Calculations on the (112̄0) facet of hexagonal MgPbSSe (space group P6̄m2) (slab thickness = 10.0 Å) with LDA yield a calculated band gap of 1.03 eV.
Calculations on Al-site Pb (14-fold site) in tetragonal PtNi₂Al₃ (space group P4/mmm) (1 of 12 replaced) with r²SCAN+SOC yield a density of states N(E) averaged over approximately EF ± 0.4 eV of 0.388 states/eV per atom.
With r²SCAN, we obtain for the (101) facet of tetragonal Nb₃Si₂ (space group P4/mbm) (slab thickness = 10.8 Å) a work function φ of 3.80 eV.
Calculations on the (112̄0) facet of hexagonal Ti₄InSnC₂ (space group P6̄m2) (slab thickness = 4.7 Å) with r²SCAN+SOC yield a density of states N(E) averaged over approximately EF ± 0.2 eV of 0.686 states/eV per atom.
With HSE, we obtain for Zn-site Hg (site 3 of 4) in rhombohedral Zn₄S₃Se (space group R3m) (1 of 16 replaced) (remark: doubtful: it includes the strain energy of another functional's geometry) a substitution energy of 1.54 eV.
Calculations on Sc-site Hf in tetragonal ScRhAu₂ (space group P4/mmm) (1 of 8 replaced) with GGA-PBEsol yield a substitution energy of 0.62 eV.
Calculations on monoclinic Na₂CdSiSe₃S (space group Cm) with GGA-PBEsol yield an effective mass of electrons of 0.21 m_e.
Calculations on O-site N (site 1 of 3) in monoclinic SmMoO₄Cl (space group C2/m) (with 12.5% nitrogen) with GGA-PBEsol yield a net spin magnetic moment per cell of 9 μ_B and a largest on-site spin moment of 4.880 μ_B.
With rMS-RPBEl, we obtain for the (110) facet of cubic RhAuCuZn (space group F4̄3m) (slab thickness = 10.6 Å) (remark: doubtful: it includes the strain energy of another functional's geometry) a γ_surf of 1.45 J/m2.
Calculations on tetragonal Ca₃Ag₂Ga (space group P4/mmm) with GGA-PBEsol yield a formation energy of -0.35 eV atom⁻¹.
With TASK, we obtain for tetragonal Mg₂AgGaS₄ (space group I4̄2m) a median optical transition energy of 8.400 eV.
Calculations on RbLiBr2 (space group Immm) with PBEsol+D3 yield a calculated Eg (direct) of 4.101 eV.
With HISS, we obtain for the (001) facet of orthorhombic KAs (space group P2₁2₁2₁) (slab thickness = 5.8 Å) an EA of 0.90 eV.
With rVV10, we obtain for a sheet of monoclinic ZrMoS₂Te₂ (space group Cm) (1L) a formation energy of -0.65 eV atom⁻¹.
With WC, we obtain for tetragonal MnFePd₃Ni₃ (space group P4mm) a density of states N(E) averaged over approximately EF ± 0.4 eV of 0.739 states/eV per atom, a spin polarization around the Fermi energy of -32.91 % and a largest on-site spin moment of 3.643 μ_B.
Calculations on the (001) facet of orthorhombic Ti₂ZnN (space group Cmcm) (slab thickness = 4.1 Å) with MS-B86bl yield a calculated band gap of 0.00 eV.
Calculations on Ga-site Pb in monoclinic gallium niobate (GaNbO₄) (space group C2/m) (1 of 6 replaced) with HSE yield a calculated widest band gap in the vicinity of the Fermi level of 2.339 eV, a calculated ε(lowest unoccupied) − ε(highest occupied) of 1.140 eV, a net spin magnetic moment per cell of 1 μ_B and a largest on-site spin moment of 0.210 μ_B.
Calculations on orthorhombic Pd₃Sb₂ (space group Ibam) with HSE (remark: doubtful: it includes the strain energy of another functional's geometry) yield a formation energy of -0.59 eV atom⁻¹.
Calculations on a neutral Pb vacancy (site 6 of 6) in Pb6S2Se3Te (space group P3m1) (36-atom cell) with HSE yield a calculated widest band gap in the vicinity of the Fermi level of 0.999 eV.
Calculations on BaSrCuSi2O7 (space group P21) with GGA-PBEsol yield a total magnetic moment per atom of 0.08 Bohr magnetons per atom.
With PET-MAD-S 1.6 (machine-learned potential), we obtain for trigonal Na₉Ta₂VTe₁₂ (space group P3m1) a mean atomic volume of 31.4 A^3/atom.
With LDA, we obtain for Mo-site Ge in 2H-molybdenum ditelluride (1 of 8 replaced) (remark: doubtful: it includes the strain energy of another functional's geometry) a substitution energy of 3.04 eV.
With BLYP, we obtain for N-site P (next to 3 Ga and 1 In) in rhombohedral InGa₃N₂As₂ (space group R3m) (1 of 8 replaced) (remark: doubtful: it includes the strain energy of another functional's geometry) a substitution energy of -1.43 eV.
With LDA, we obtain for tetragonal yttrium nickel borocarbide (YNi₂B₂C) (space group I4/mmm) a density of states N(E) averaged over approximately EF ± 0.2 eV of 0.492 states/eV per atom.
Calculations on the (100) facet of tetragonal Be₂SnSiP₄ (space group I4̄) (slab thickness = 10.5 Å) with HSE yield an EA of 4.93 eV.
Calculations on Zn-site Al in tetragonal SrLa₃Zn₂ (space group P4/mmm) (1 of 8 replaced) with GGA-PBEsol yield a substitution energy of -0.16 eV.
With PET-OMAD-S+D3(BJ) (machine-learned potential), we obtain for trigonal AsSeCl (space group P3m1) a mean atomic volume of 22.3 A^3/atom.
With MACE-MPA-0 (machine-learned potential), we obtain for In substituting for Cu (site 1 of 2) in Cu2ZnGeTe4 (space group I-4) (1 in 10) a substitution energy of -0.06 eV.
With r²SCAN+rVV10, we obtain for neutral Nb on the W site (site 3 of 3) in trigonal NbW₃S₃Se₅ (space group P3m1) (36 atoms/cell) an average outward breathing displacement of the defect's nearest neighbours of 0.036 Å and a maximum host-atom displacement Δr_max of 0.043 Å.
Calculations on N-site O (site 2 of 2) in orthorhombic Mo₄N₃ (space group Imm2) (with 6.67% oxygen) with r²SCAN yield a density of states N(E) averaged over approximately EF ± 0.4 eV of 0.427 states/eV per atom.
Calculations on P-site Bi in hexagonal PdWP₂ (space group P6₃/mmc) (1 of 16 replaced) with GGA-PBEsol yield a density of states N(E) averaged over approximately EF ± 0.4 eV of 0.324 states/eV per atom.
Calculations on a neutral vacant S site (next to 1 Hg and 3 Zn) in rhombohedral CdHg₂ZnS₄ (space group R3m) (32-atom cell, chemical potentials of the pure elements) with HSE (remark: doubtful: it includes the strain energy of another functional's geometry) yield an energy of formation of 2.24 eV.